Computed values

Task: estimate the r2SCAN result for FRhSe (No. 156).
Answer: ordinary refractive index 3.423 and n (E ∥ c) 2.158